Relaxed structures from a DFT study of Pd on Si's site at the 30° Shockley partial in Si (Fd-3m)

They can include metastable forms and reference structures, such as a clean host or a free molecule. Learned potentials proposed many of the starting structures, and made any amorphous part.

The defect in the dipole's cell (PdSi575, charge -1, net moment 1 μB), relaxed in r2SCAN:
576
Lattice="20.5541 -18.8822 0.9265 19.5229 18.8822 -0.7957 0 0 15.3992" pbc="T T T"
Si 11.984 6.652 -0.263
Si 11.991 9.032 -0.307
Si 27.568 9.818 -0.277
Si 25.387 6.661 -0.187
Si 25.364 9.012 -0.192
Si 14.232 9.811 -0.196
Si 14.256 12.178 -0.175
Si 16.551 3.531 -0.08
Si 23.23 3.525 -0.073
Si 16.5 5.888 -0.146
Si 23.175 5.878 -0.128
Si 18.726 6.666 -0.121
Si 18.706 9.023 -0.137
Si 20.93 9.805 -0.136
Si 20.939 12.162 -0.108
Si 23.159 12.948 -0.136
Si 16.498 12.954 -0.114
Si 23.193 15.305 -0.07
Si 21.021 2.738 -0.043
Si 16.556 15.314 -0.044
Si 18.798 16.106 -0.02
Si 12.38 -0.412 0.143
Si 18.921 -0.399 0.087
Si 14.552 0.388 0.072
Si 21.128 0.384 0.066
Si 19.05 -2.753 0.187
Si 12.422 -2.78 0.267
Si 25.738 -2.764 0.286
Si 28.089 -6.664 0.427
Si 10.288 -6.038 0.43
Si 10.284 -3.729 0.434
Si 8.048 -6.731 0.548
Si 30.335 -3.494 0.511
Si 30.33 -5.868 0.552
Si 5.877 -2.773 0.667
Si 32.595 -2.732 0.844
Si 5.952 -0.392 0.845
Si 3.788 0.41 0.934
Si 39.538 -0.406 1.054
Si 37.341 0.394 1.097
Si 4.062 2.765 1.159
Si 6.331 3.531 1.244
Si 32.794 -0.383 1.256
Si 6.375 5.895 1.324
Si 33.1 3.595 1.41
Si 33.125 5.934 1.462
Si 8.625 6.647 1.527
Si 30.892 2.848 1.613
Si 28.7 6.692 1.578
Si 28.687 9.035 1.613
Si 10.88 9.826 1.603
Si 9.186 -0.625 1.717
Si 10.95 2.694 1.685
Si 26.561 3.495 1.741
Si 13.135 5.88 1.689
Si 26.508 5.86 1.714
Si 15.356 9.029 1.742
Si 24.254 9.796 1.741
Si 13.174 3.516 1.768
Si 19.843 5.879 1.812
Si 15.367 6.667 1.764
Si 22.06 6.662 1.797
Si 22.037 9.015 1.784
Si 17.589 9.809 1.785
Si 24.254 12.146 1.769
Si 17.606 12.169 1.813
Si 19.836 12.953 1.827
Si 17.68 2.742 1.868
Si 24.349 2.735 1.853
Si 19.897 3.524 1.87
Si 19.887 15.31 1.897
Si 22.112 16.108 1.878
Si 15.598 -0.402 2.046
Si 22.243 -0.407 2.005
Si 28.788 -0.41 1.953
Si 11.247 0.367 2.04
Si 17.804 0.389 2.009
Si 24.436 0.383 1.986
Si 17.955 -16.12 2.08
Si 20.182 -15.322 2.069
Si 20.235 -12.965 2.145
Si 20.173 -3.54 2.125
Si 15.725 -2.756 2.132
Si 22.388 -2.759 2.137
Si 15.813 -12.166 2.193
Si 22.465 -12.18 2.167
Si 15.817 -9.816 2.223
Si 22.484 -9.821 2.201
Si 18.033 -9.031 2.191
Si 18.012 -6.678 2.182
Si 24.706 -6.681 2.237
Si 13.569 -5.911 2.24
Si 20.229 -5.895 2.178
Si 13.527 -3.557 2.193
Si 26.899 -3.534 2.249
Si 30.856 0.592 2.244
Si 11.384 -9.076 2.336
Si 24.716 -9.042 2.254
Si 26.937 -5.895 2.324
Si 9.17 -2.885 2.325
Si 29.2 -9.853 2.417
Si 11.374 -6.736 2.364
Si 29.129 -2.722 2.35
Si 31.457 -6.681 2.498
Si 6.942 -5.957 2.492
Si 6.961 -3.618 2.542
Si 33.702 -5.91 2.673
Si 33.748 -3.544 2.744
Si 7.256 0.366 2.695
Si 36.014 -2.777 2.819
Si 2.715 -0.405 2.85
Si 0.524 0.399 2.897
Si 36.28 -0.419 3.022
Si 34.111 0.378 3.097
Si 7.477 2.706 3.152
Si 34.192 2.758 3.284
Si 32.022 6.709 3.407
Si 9.747 3.433 3.542
Si 29.786 3.704 3.505
Si 9.752 5.824 3.487
Si 29.783 6.014 3.52
Si 11.99 6.644 3.592
Si 25.396 6.66 3.647
Si 11.995 9.022 3.553
Si 25.37 9.013 3.649
Si 27.581 9.805 3.565
Si 14.318 2.736 3.735
Si 27.647 2.754 3.691
Si 16.494 5.883 3.706
Si 23.181 5.88 3.719
Si 18.721 6.664 3.73
Si 18.705 9.022 3.712
Si 14.233 9.811 3.658
Si 20.93 9.807 3.713
Si 14.255 12.18 3.683
Si 20.944 12.165 3.74
Si 16.497 12.952 3.743
Si 23.166 12.952 3.709
Si 21.025 2.74 3.805
Si 16.544 3.525 3.773
Si 23.234 3.527 3.773
Si 16.551 15.312 3.817
Si 23.214 15.31 3.775
Si 18.79 16.105 3.837
Si 18.943 -0.398 3.935
Si 25.516 -0.403 3.94
Si 21.141 0.387 3.92
Si 27.691 0.387 3.852
Si 21.272 -16.116 3.987
Si 16.876 -15.319 4.029
Si 23.515 -15.321 4.018
Si 19.054 -2.752 4.039
Si 12.228 -0.43 4.05
Si 14.442 0.385 3.955
Si 16.913 -12.962 4.1
Si 23.574 -12.962 4.096
Si 19.132 -12.174 4.079
Si 19.143 -9.818 4.113
Si 21.367 -9.034 4.122
Si 21.349 -6.678 4.112
Si 16.901 -5.895 4.108
Si 23.574 -5.899 4.146
Si 16.847 -3.542 4.059
Si 23.523 -3.543 4.085
Si 12.416 -2.777 4.124
Si 25.743 -2.75 4.134
Si 25.816 -12.187 4.166
Si 12.506 -9.841 4.233
Si 25.843 -9.819 4.193
Si 14.71 -9.034 4.158
Si 14.691 -6.684 4.154
Si 28.083 -9.04 4.315
Si 28.092 -6.661 4.274
Si 10.245 -5.919 4.286
Si 10.226 -3.557 4.297
Si 30.343 -3.46 4.328
Si 8.045 -6.73 4.396
Si 30.333 -5.847 4.377
Si 5.918 -2.792 4.509
Si 6.13 -0.429 4.633
Si 32.631 -2.739 4.664
Si 3.922 0.392 4.739
Si 30.926 0.606 4.702
Si 39.498 -0.407 4.943
Si 32.984 -0.403 5.001
Si 37.308 0.396 4.998
Si 4.082 2.757 5
Si 6.345 3.521 5.078
Si 33.131 3.61 5.231
Si 6.384 5.89 5.166
Si 30.929 2.864 5.338
Si 33.137 5.947 5.307
Si 8.63 6.648 5.373
Si 10.875 9.845 5.448
Si 13.127 5.868 5.547
Si 28.691 6.729 5.478
Si 28.685 9.062 5.487
Si 10.922 2.68 5.551
Si 13.159 3.5 5.625
Si 26.539 3.548 5.612
Si 26.496 5.9 5.576
Si 15.362 6.66 5.616
Si 22.063 6.662 5.644
Si 15.356 9.023 5.593
Si 22.037 9.015 5.633
Si 17.59 9.804 5.636
Si 24.252 9.798 5.584
Si 24.249 12.146 5.62
Si 28.985 -0.359 5.694
Si 17.685 2.745 5.716
Si 24.343 2.745 5.708
Si 19.901 3.526 5.719
Si 19.845 5.881 5.66
Si 17.611 12.164 5.663
Si 19.841 12.951 5.675
Si 19.895 15.31 5.742
Si 22.123 16.107 5.721
Si 17.828 0.392 5.843
Si 17.954 -16.117 5.939
Si 20.181 -15.318 5.927
Si 15.632 -0.401 5.858
Si 22.243 -0.401 5.87
Si 24.436 0.391 5.855
Si 20.235 -12.96 5.998
Si 15.824 -12.156 6.039
Si 22.465 -12.171 6.02
Si 18.038 -9.025 6.043
Si 18.015 -6.673 6.037
Si 20.232 -5.89 6.031
Si 13.535 -3.557 6.043
Si 20.177 -3.535 5.978
Si 15.733 -2.755 5.977
Si 22.393 -2.753 5.991
Si 11.091 0.348 5.99
Si 15.822 -9.808 6.074
Si 22.488 -9.812 6.052
Si 24.721 -9.03 6.105
Si 24.717 -6.666 6.086
Si 13.576 -5.909 6.083
Si 26.92 -3.506 6.093
Si 11.387 -9.069 6.162
Si 11.379 -6.732 6.166
Si 26.952 -5.874 6.169
Si 29.158 -2.686 6.172
Si 29.201 -9.85 6.267
Si 31.444 -6.654 6.345
Si 6.937 -5.962 6.345
Si 9.144 -2.875 6.303
Si 6.943 -3.624 6.42
Si 33.693 -5.899 6.527
Si 33.734 -3.532 6.607
Si 7.09 0.395 6.649
Si 35.997 -2.767 6.675
Si 2.779 -0.405 6.651
Si 0.586 0.399 6.712
Si 36.175 -0.402 6.909
Si 9.141 -0.622 6.96
Si 33.977 0.421 6.995
Si 7.447 2.725 7.023
Si 34.164 2.784 7.14
Si 29.844 3.573 7.327
Si 9.745 5.833 7.341
Si 32.03 6.72 7.254
Si 9.732 3.444 7.398
Si 29.825 5.925 7.356
Si 11.983 6.655 7.441
Si 11.989 9.038 7.401
Si 27.567 9.826 7.422
Si 27.66 2.776 7.526
Si 25.378 6.686 7.502
Si 25.359 9.029 7.5
Si 14.232 9.812 7.505
Si 14.255 12.179 7.529
Si 27.844 0.43 7.614
Si 14.332 2.735 7.582
Si 16.552 3.532 7.622
Si 23.229 3.528 7.629
Si 16.501 5.888 7.555
Si 23.174 5.882 7.572
Si 18.727 6.667 7.58
Si 18.708 9.024 7.564
Si 20.932 9.806 7.564
Si 20.939 12.163 7.593
Si 23.16 12.946 7.563
Si 16.499 12.954 7.587
Si 23.194 15.303 7.631
Si 25.638 -0.384 7.749
Si 21.022 2.741 7.658
Si 16.557 15.313 7.66
Si 18.8 16.107 7.681
Si 21.288 -16.114 7.832
Si 12.379 -0.412 7.845
Si 18.929 -0.396 7.798
Si 14.55 0.388 7.777
Si 21.139 0.388 7.787
Si 16.864 -15.316 7.883
Si 23.528 -15.321 7.859
Si 23.581 -12.961 7.94
Si 19.132 -12.171 7.931
Si 16.847 -3.535 7.912
Si 23.542 -3.526 7.933
Si 19.057 -2.749 7.894
Si 16.911 -12.958 7.952
Si 25.824 -12.188 8.011
Si 19.148 -9.813 7.963
Si 25.847 -9.818 8.041
Si 14.709 -9.031 8.009
Si 21.372 -9.027 7.974
Si 14.685 -6.681 8.007
Si 21.361 -6.669 7.962
Si 16.897 -5.889 7.961
Si 23.587 -5.885 7.996
Si 12.423 -2.779 7.967
Si 25.768 -2.734 7.982
Si 12.495 -9.817 8.083
Si 28.091 -6.649 8.126
Si 10.289 -6.036 8.129
Si 10.284 -3.728 8.133
Si 28.085 -9.031 8.163
Si 8.048 -6.726 8.247
Si 30.325 -5.82 8.231
Si 30.325 -3.425 8.191
Si 5.878 -2.775 8.367
Si 32.605 -2.715 8.528
Si 5.951 -0.393 8.546
Si 3.787 0.41 8.637
Si 39.554 -0.407 8.758
Si 37.365 0.397 8.805
Si 32.862 -0.37 8.917
Si 4.063 2.766 8.861
Si 6.331 3.533 8.945
Si 6.377 5.899 9.024
Si 33.122 3.618 9.103
Si 33.139 5.954 9.16
Si 8.626 6.655 9.227
Si 30.906 2.915 9.283
Si 28.703 6.723 9.289
Si 28.689 9.058 9.318
Si 10.871 9.861 9.299
Si 9.184 -0.625 9.416
Si 10.949 2.694 9.385
Si 26.541 3.581 9.441
Si 13.135 5.881 9.389
Si 26.5 5.922 9.411
Si 15.356 9.032 9.444
Si 24.256 9.796 9.445
Si 13.173 3.517 9.468
Si 19.845 5.88 9.513
Si 15.367 6.669 9.464
Si 22.062 6.663 9.5
Si 22.039 9.016 9.485
Si 17.589 9.81 9.486
Si 24.255 12.145 9.471
Si 17.605 12.17 9.515
Si 19.836 12.953 9.528
Si 28.847 -0.327 9.608
Si 17.683 2.744 9.569
Si 24.36 2.748 9.552
Si 19.901 3.525 9.573
Si 19.886 15.311 9.599
Si 22.112 16.106 9.58
Si 15.6 -0.4 9.748
Si 22.316 -0.39 9.705
Si 11.244 0.367 9.74
Si 17.806 0.391 9.714
Si 24.539 0.397 9.692
Si 17.963 -16.116 9.782
Si 20.189 -15.318 9.77
Si 20.24 -12.96 9.846
Si 20.196 -3.527 9.827
Si 15.728 -2.754 9.834
Si 22.418 -2.743 9.844
Si 30.93 0.65 9.797
Si 15.826 -12.151 9.892
Si 22.47 -12.173 9.868
Si 15.827 -9.803 9.923
Si 22.491 -9.812 9.901
Si 18.042 -9.02 9.891
Si 18.023 -6.667 9.883
Si 24.72 -6.663 9.938
Si 13.572 -5.906 9.941
Si 20.242 -5.882 9.879
Si 13.529 -3.553 9.893
Si 11.389 -9.064 10.038
Si 24.724 -9.028 9.954
Si 26.951 -5.866 10.024
Si 26.922 -3.498 9.953
Si 9.17 -2.886 10.026
Si 29.2 -9.842 10.118
Si 11.377 -6.727 10.065
Si 29.138 -2.65 10.05
Si 31.439 -6.631 10.2
Si 6.943 -5.959 10.194
Si 6.961 -3.62 10.243
Si 33.696 -5.897 10.369
Si 33.736 -3.534 10.447
Si 7.255 0.366 10.395
Si 36.007 -2.772 10.517
Si 2.715 -0.406 10.555
Si 0.524 0.399 10.605
Si 36.289 -0.417 10.721
Si 34.121 0.379 10.797
Si 7.476 2.707 10.852
Si 34.191 2.758 10.982
Si 32.034 6.722 11.106
Si 9.747 3.435 11.24
Si 29.804 3.73 11.201
Si 9.752 5.828 11.185
Si 29.798 6.032 11.222
Si 11.99 9.036 11.245
Si 11.987 6.653 11.286
Si 27.583 9.805 11.275
Si 14.318 2.736 11.434
Si 27.649 2.834 11.352
Si 16.495 5.884 11.405
Si 23.185 5.879 11.421
Si 18.722 6.665 11.43
Si 25.398 6.666 11.365
Si 18.706 9.023 11.412
Si 25.37 9.017 11.359
Si 14.229 9.818 11.356
Si 20.931 9.806 11.414
Si 14.247 12.188 11.382
Si 20.945 12.164 11.441
Si 23.168 12.95 11.412
Si 16.492 12.956 11.443
Si 21.033 2.741 11.505
Si 16.545 3.526 11.472
Si 23.242 3.526 11.477
Si 16.542 15.317 11.518
Si 23.215 15.308 11.476
Si 18.784 16.107 11.537
Si 18.964 -0.395 11.627
Si 21.17 0.388 11.611
Si 27.857 0.518 11.556
Si 21.273 -16.114 11.689
Si 16.875 -15.317 11.727
Si 23.516 -15.319 11.719
Si 19.061 -2.748 11.737
Si 12.227 -0.43 11.749
Si 25.669 -0.353 11.668
Si 14.44 0.385 11.654
Si 16.916 -12.96 11.8
Si 23.576 -12.959 11.796
Si 19.136 -12.169 11.78
Si 19.15 -9.811 11.813
Si 21.374 -9.023 11.823
Si 21.365 -6.663 11.812
Si 16.906 -5.89 11.808
Si 23.593 -5.876 11.848
Si 16.853 -3.538 11.757
Si 23.567 -3.513 11.791
Si 12.416 -2.776 11.824
Si 25.818 -12.18 11.866
Si 12.513 -9.831 11.934
Si 25.847 -9.811 11.893
Si 14.716 -9.026 11.858
Si 14.696 -6.678 11.854
Si 25.799 -2.71 11.858
Si 28.085 -9.023 12.015
Si 28.098 -6.639 11.979
Si 10.245 -5.918 11.988
Si 10.225 -3.557 11.998
Si 8.046 -6.73 12.101
Si 30.32 -5.781 12.088
Si 30.308 -3.361 12.087
Si 5.918 -2.793 12.21
Si 30.867 0.56 12.191
Si 6.131 -0.43 12.334
Si 32.62 -2.727 12.367
Si 3.923 0.392 12.441
Si 39.485 -0.406 12.649
Si 32.935 -0.393 12.671
Si 37.289 0.395 12.709
Si 4.082 2.757 12.7
Si 6.345 3.522 12.777
Si 33.105 3.587 12.923
Si 6.385 5.891 12.864
Si 30.915 2.784 13.007
Si 33.129 5.929 13.006
Si 8.63 6.651 13.071
Si 10.873 9.852 13.142
Si 10.922 2.681 13.249
Si 13.126 5.87 13.241
Si 28.699 6.709 13.189
Si 28.689 9.047 13.194
Si 13.158 3.502 13.321
Si 26.558 3.523 13.325
Si 26.505 5.879 13.288
Si 15.361 6.661 13.313
Si 22.064 6.661 13.345
Si 15.354 9.025 13.29
Si 22.038 9.014 13.333
Si 17.588 9.805 13.334
Si 24.254 9.793 13.293
Si 24.25 12.142 13.324
Pd 29.044 -0.31 13.416
Si 17.686 2.744 13.414
Si 24.353 2.74 13.411
Si 19.903 3.526 13.417
Si 19.846 5.88 13.359
Si 17.609 12.165 13.36
Si 19.839 12.952 13.373
Si 19.893 15.31 13.44
Si 22.121 16.107 13.42
Si 17.831 0.391 13.531
Si 24.472 0.387 13.548
Si 17.946 -16.117 13.64
Si 20.176 -15.319 13.627
Si 15.634 -0.401 13.551
Si 22.269 -0.4 13.56
Si 20.234 -12.96 13.698
Si 15.816 -12.166 13.738
Si 22.464 -12.17 13.72
Si 18.035 -9.029 13.742
Si 18.015 -6.675 13.735
Si 20.232 -5.89 13.729
Si 13.535 -3.558 13.742
Si 20.182 -3.535 13.674
Si 15.732 -2.756 13.674
Si 22.399 -2.753 13.686
Si 11.091 0.348 13.689
Si 15.82 -9.815 13.773
Si 22.49 -9.81 13.751
Si 24.723 -9.024 13.805
Si 24.726 -6.659 13.788
Si 13.576 -5.911 13.783
Si 26.969 -3.479 13.823
Si 11.387 -9.073 13.864
Si 11.379 -6.736 13.867
Si 26.96 -5.855 13.876
Si 29.201 -9.847 13.963
Si 31.437 -6.646 14.037
Si 6.937 -5.962 14.048
Si 9.144 -2.875 14.004
Si 29.187 -2.594 14.01
Si 6.944 -3.624 14.121
Si 33.686 -5.894 14.229
Si 33.723 -3.527 14.307
Si 7.093 0.395 14.348
Si 35.984 -2.765 14.377
Si 2.775 -0.405 14.351
Si 0.581 0.398 14.413
Si 36.118 -0.397 14.61
Si 9.142 -0.622 14.66
Si 33.896 0.417 14.699
Si 7.448 2.725 14.722
Si 34.14 2.775 14.839
Si 29.835 3.472 15.022
Si 9.745 5.832 15.038
Si 32.016 6.691 14.953
Si 9.732 3.443 15.096
Si 29.822 5.85 15.057
Si 27.663 2.631 15.213
Si 27.785 0.242 15.321
Si 14.331 2.736 15.28
Si 21.285 -16.116 15.531
Si 25.569 -0.418 15.497
Si 16.846 -15.325 15.583
Si 23.525 -15.323 15.558
Si 23.579 -12.964 15.639
Si 19.124 -12.179 15.631
Si 16.842 -3.54 15.609
Si 23.521 -3.55 15.634
Si 16.901 -12.967 15.651
Si 25.821 -12.193 15.709
Si 19.141 -9.822 15.663
Si 25.844 -9.824 15.739
Si 14.701 -9.044 15.708
Si 21.365 -9.038 15.672
Si 14.68 -6.692 15.706
Si 21.35 -6.682 15.66
Si 16.891 -5.896 15.658
Si 23.574 -5.903 15.694
Si 12.487 -9.84 15.783
Si 28.082 -9.042 15.863
